Calculated properties

According to HSE06 ΔSCF on r²SCAN+rVV10 geometries, a C atom (bonded to H, C and N; 1.2 Å above the adsorbate-free surface's top heavy atom) of intact adsorbed imidazole on surface-hydroxylated anatase TiO₂(001) (4.7 OH_t/nm²) (at a coverage of 0.78/nm²) (remark: the real surface's full reconstruction is left out) has a core-level C 1s binding energy (from the vacuum level of the adsorbate-free surface, calibrated to one measured line) of 291.24 eV.
At the HSE06 ΔSCF on r²SCAN geometries level, lithium at the aluminum position adjacent to titanium at the aluminum position (Li_Al–Ti_Al) in wurtzite aluminum nitride (charge -1, atom: Li with 4 N at 1.99 to 2.12 Å, part of the defect) (remark: such values missed their lab check, which had only other elements) shows a core-level Li 1s binding-energy shift (relative to Li on Al's site at charge -2) of 0.64 eV.
At the r²SCAN with half a core hole level, an O atom (of a hydroxyl; neighbours Zn at 2.01 Å (which has 4 O), Zn at 2.03 Å (4 O), In at 2.19 Å (6 O); H at 1.004 Å; 1.0 Å from the defect) at interstitial H (charge +1; as a hydroxyl; nearest metals Zn at 2.4 Å, Zn at 2.4 Å, In at 2.6 Å, Zn at 2.7 Å and In at 2.9 Å) in melt-quenched amorphous InGaZnO₄ (quench rate 3 K/ps) (remark: such values missed their lab check; a learned potential made the glass) shows a shift of the onset of the O K-edge absorption (relative to the same atom without the defect) of 1.57 eV and a shift of the centroid of the O K-edge absorption (relative to the same atom without the defect) of 1.25 eV.
At the r²SCAN+rVV10//rev-vdW-DF2 level, *SiH₃N(CH₃)₂ decomposition to *N(CH₃)₂ + *SiH₃ over the Si-terminated (10-12) facet of TaSi₂ already covered by 17.7 Ta adatoms per nm² (surface cell area 1.53 nm²) (remark: the same calculation in rev-vdW-DF2 missed its lab check on clean surfaces' barriers; the layer has a lower arrangement that the search missed; the clean surface's value is doubtful; further bonds break past the saddle) shows an energy of the transition state less that on the clean surface, both relative to the gas of -2.35 eV.
According to ωB97M-V//ωB97X-D3(BJ), the homogeneous gas reaction in which WH₃(O)F and BH₃ swap ligands to yield WH₄(O) and BH₂F (remark: not checked against measurements) has a reaction enthalpy at 298 K of 47.1 kJ/mol, a Gibbs energy of reaction at 100 °C and 1 bar of 40.4 kJ/mol, a Gibbs energy of reaction at 200 °C and 1 bar of 38.8 kJ/mol, a Gibbs energy of reaction at 300 °C and 1 bar of 37.2 kJ/mol and a Gibbs energy of reaction at 400 °C and 1 bar of 35.6 kJ/mol.
According to HSE06 on r²SCAN geometries, a Zn atom (neighbours O at 1.92, 1.93 and 1.94 Å; H at 1.76 Å; nearest metal Zn at 3.12 Å; 1.76 Å from the defect) at an O vacancy holding two H (charge +2; as one H on metal and a hydroxyl; the missing O was bonded to 2 In, 1 Ga and 1 Zn; nearest metals Zn at 2.0 Å, In at 2.2 Å, In at 2.3 Å, Ga at 2.5 Å and In at 3.4 Å) in amorphous In-Ga-Zn oxide (In:Ga:Zn = 1:2:1) (remark: such values missed their lab check; a learned potential made the glass) has a quadrupole coupling C_Q of ⁶⁷Zn of 18.4 MHz and a field-gradient asymmetry η of 0.50.
According to DFT-PBEsol, the band of the antisymmetric Si-O stretch of O bonded to two Si (one mode per cell) at the reacting site after the step SiMe3(NMe2) → SiMe3* + NMe2* on bare α-quartz SiO₂(0001) with a siloxane-bridged termination (cell area 1.4 nm²) (remark: the product may have lower forms) has a mean length of the stretching bonds of 1.618 Å.
At the DFT-r2SCAN level, S trapped at a vacancy of Mo in molybdenum disilicide (MoSi₂) (I4/mmm, no. 139) (Mo vacancy creation plus S insertion beside 5 Si, chemical potentials set by S₂ gas and pure molybdenum) (remark: not checked against measurements; vacancy energies converge slowly with the cell's size in this crystal) shows a solution energy (without zero-point energy) of 5.13 eV and a solution energy (with zero-point energy) of 5.16 eV.
At the r²SCAN on r²SCAN+rVV10 geometries level, an O atom (in C5O5W; bonded to C; one of 2 alike) of reacted W(CO)6 (split into C5O5W (on Ta) and CO (on Ta)) on Ta(110) (clean surface) (at a coverage of 0.81/nm²) (remark: other products may be lower) shows a Bader charge of O (ground state) of -1.13 e and a range of the initial-state O 1s shifts over the like atoms (highest less lowest) of 0.29 eV.
According to r²SCAN with a full core hole, an O atom (of a hydroxyl; neighbours In at 2.22 Å (which has 5 O), In at 2.30 Å (6 O), In at 2.38 Å (6 O); H at 0.980 Å; 0.98 Å from the defect) at interstitial H (charge +1; as a hydroxyl; nearest metals In at 2.4 Å, In at 2.6 Å, In at 2.7 Å, In at 2.9 Å and In at 3.0 Å) in In₂O₃ (amorphous) (remark: such values missed their lab check; a learned potential made the glass) has a shift of the onset of the O K-edge absorption (relative to the same atom without the defect) of 2.16 eV and a shift of the centroid of the O K-edge absorption (relative to the same atom without the defect) of 1.06 eV.
At the DFT-r2SCAN level, an O atom (bonded to 1 In, 1 Ga and 1 Zn; 2.81 Å from the defect) at an O vacancy holding two H (charge +2; as one H on metal and a hydroxyl; the missing O was bonded to 3 Ga and 1 Zn; nearest metals Ga at 1.8 Å, Ga at 2.0 Å, Ga at 2.4 Å, Zn at 2.7 Å and Ga at 3.5 Å) in amorphous oxide with a metal composition of In:Ga:Zn = 1:4:1 (remark: not checked against measurements; a learned potential made the glass; without the cell's charged background, about 0.2 eV higher per unit of positive charge; with the core hole its sign may differ) shows an initial-state O 1s binding-energy shift (relative to its element's mean in the defect-free film) of 0.04 eV and an initial-state O 1s binding-energy shift (relative to the same atom without the defect) of -0.03 eV.
At the r²SCAN+rVV10 level, an N atom (in C9H17N2Zr; bonded to 2 C and Zr, and to Hf of the surface; one of 2 alike) of the adsorbed product of the step ZrCp(NMe2)3 → Zr(C5H5)(NMe2)2* + NMe2* on clean m-HfO₂(-111) (at a coverage of 0.76/nm²) (remark: the product may have lower forms) shows a bond length N-C of 1.47 Å, a bond length N-Zr of 2.19 Å, a bond length N-Hf (to the surface) of 2.47 Å and a height above the adsorbate-free surface's top heavy atom of 1.6 Å.
According to DFT-HSE06, gallium at the aluminum position adjacent to magnesium at the aluminum position (Ga_Al–Mg_Al) in theta-alumina (charge 0, spin 1/2, on the Al site with 4 O at a mean 1.77 Å and the Al site with 6 O at a mean 1.93 Å, about C1 symmetry, nucleus: O with 3 Al at 1.77 to 1.87 Å, 2.65 Å from the atom with the most spin) (remark: HSE06, which gave the structure, may spread the hole too far) has a net p spin on the atom (in its PAW sphere) of 0.045 electrons.
According to DFT-HSE06, boron at the carbon position adjacent to gallium at the silicon position (B_C–Ga_Si) in 4H-silicon carbide (P6₃mc, no. 186) (4H polytype, charge -1, spin 1/2, on the hexagonal site of Si and the quasi-cubic site of C, about Cs symmetry, nucleus: B with 3 Si at 1.91 Å and 1 Ga at 2.12 Å, part of the defect and with the most spin) (remark: in a test radical the isotropic part was over 25% off the all-electron value) has a principal ¹¹B hyperfine value (smallest in size) of -10.3 MHz, a principal ¹¹B hyperfine value (middle in size) of -10.8 MHz, a principal ¹¹B hyperfine value (largest in size) of 72.7 MHz and a core-polarization part of the isotropic ¹¹B hyperfine coupling of -36.8 MHz.
According to DFT-HSE06, interstitial H near the interface of HfO2 on Si(001) (0.1 Å into the amorphous HfO2 from interface 2, the lower (001) face of Si against HfO2, bonded to 2 Si at charge +1, bonded to 1 Si at charge -1, Fermi level at the VBM of Si, against H2 molecules) (remark: one site in one model; its rebonding leaves an atom further out short of a bond; not checked against measurements) has a formation energy (charge 0) of 0.96 eV.
At the HSE06 on r²SCAN geometries level, the F-43m GaP host with magnesium incorporated at 3.12% of the gallium lattice positions (7.7×10²⁰ cm⁻³) (periodically repeated neutral dopants, lattice constants fixed at the undoped r2SCAN values, no SOC) (remark: not checked against measurements) shows an energy of the conduction valley at L relative to the band edge (undoped host) of 0.240 eV, a change on doping in the energy of the conduction valley at L relative to the band edge of -0.007 eV, an energy of the conduction valley at Γ relative to the band edge (undoped host) of 0.508 eV and a change on doping in the energy of the conduction valley at Γ relative to the band edge of 0.023 eV.
At the optB86b-vdW level, a bilayer of GaSe-type Ga2SSe (S-Ga-Ga-Se from the bottom) on H-MoTe2 in AbA CbbC stacking (sites labeled bottom to top, uppercase for anions and lowercase for cations, strained to the same lattice parameter) (remark: not checked against measurements; sensitive to the choice of valence shells) shows an energy relative to AbA BaaB stacking of 9.08 meV per unit cell and an interlayer spacing between the facing atomic planes of 3.321 Å.
According to BEEF-vdW on rev-vdW-DF2 geometries, an ordered monolayer of the phosphonic acid C11H25O3P (R-PO(OH)2 → RPO3H* + H*, R = undecyl, H* on a surface anion) on clean GaN(10-10) (2.43 × 10¹⁴ molecules/cm², 2 per cell) (remark: not checked against measurements; protons moved, so the layer isn't quite the equation's product) has a reaction energy per molecule (from the uncoated surface and the gas, negative if favourable) of -5.40 eV.
According to RPBE on r²SCAN geometries, rhodium at the silicon position (Rh_Si) in pentatitanium trisilicide (Ti₅Si₃) (P6₃/mcm, no. 193) (remark: not checked against measurements) has a solution energy (against bulk Rh and bulk Si) of 1.11 eV.
According to optB86b-vdW on r²SCAN geometries, vacancy-assisted palladium migration in AlTi₂C (P6₃/mmc, no. 194) (substituting for Al, as a complex with a vacant Al site) (remark: not checked against measurements; activation energies built on it missed their lab check) has a migration barrier (within the (001) plane) of 0.86 eV and a top of the highest hop in which the guest moves (above the lowest guest-vacancy pair) of 0.18 eV.
At the HSE06 ΔSCF level, a Hf atom (bonded to 5 O at 1.97 to 2.09 Å; 3.8 Å from the defect's centre; 1.5 Å into the orthorhombic Hf0.5Zr0.5O2 from the interface) at an O vacancy with added N (charge +5; 1.0 Å into the amorphous SiO2 from the interface) in a stack of orthorhombic Hf0.5Zr0.5O2(100) on amorphous SiO2 (remark: atoms' shifts narrowly missed their lab check; one small model of the interface; the alloy is an ordered stand-in; includes a wider rearrangement of the stack; atoms move off their sites; the passivant doesn't stay bonded at the defect; the frozen core made Hf's shifts 21% too large in test molecules) shows a core-level Hf 4f binding-energy shift (relative to the same atom without the defect) of 1.17 eV.
According to HSE06 ΔSCF on r²SCAN+rVV10 geometries, a surface O atom (bonded to H and Zn, and to Zr of the adsorbate; accepting an H bond from O; 0.1 Å above the adsorbate-free surface's top heavy atom) beside the adsorbed product of the step O-H* + Zr(NMe2)4 → O-Zr(NMe2)3* + HNMe2 on hydroxylated hexagonal (wurtzite) ZnO(10-10) with terminal OH at 3.0, bridging OH at 3.0 and H₂O at 3.0 per nm² (at a coverage of 0.75/nm²) (remark: its lab check passed, but had no case like this; the product may have lower forms) has a core-level O 1s binding energy (from the vacuum level of the adsorbate-free surface, calibrated to one measured line) of 536.54 eV and a core-level O 1s binding-energy shift (relative to the substrate's own line) of 1.59 eV.
At the r²SCAN+rVV10//rev-vdW-DF2 level, N₂H₄* → NH₂NH* + H* on Rh(100) (remark: not checked against measurements) shows a reaction energy (each species adsorbed separately) of -0.50 eV.
At the level of a mean-field microkinetic model on r²SCAN+rVV10//rev-vdW-DF2 (worse than guessing on published processes), thermal ALD of ZrSi2 on Si-terminated ZrSi2(021) (axes c < a < b) from Zr(N(CH3)2)4, then SiH4 (doses: 10 Pa for 2 s then 100 Pa for 10 s, with 5 s purges) (remark: this model missed its lab check; growth from the precursor alone may be false; the model has no sink for the precursor's carbon, so any that stays limits growth; unlimited, CVD-like growth from an endless supply of gas, with solid C favoured; not yet steady) shows a net Si growth per cycle (300 °C) of 2.9 atoms/nm² and a net Zr growth per cycle (300 °C) of 1.5 atoms/nm².